With PET-MAD-S 1.6 (machine-learned potential), we obtain for the (100) surface of Ta4Ru [I4/m] (7.2 Å film) an E_surf of 2.9 J/m2.
Calculations on IrCuS2 [#11] with r2SCAN meta-GGA yield a Hill-averaged shear modulus GH of 32.67 GPa, an isotropic Young's modulus in the Voigt–Reuss–Hill (VRH) scheme of 89.32 GPa, a Voigt-Reuss-Hill Poisson ratio ν_VRH of 0.367, a polycrystalline P-wave velocity of 4.641 km s⁻¹, a transverse wave speed cT in a polycrystalline solid of 2.126 km s⁻¹ and a Debye temperature ΘD from the average sound velocity of 270.3 K.